## Mg2Cd3S4Se in R3m
mBJ results
computed energy gap: 2.45 eV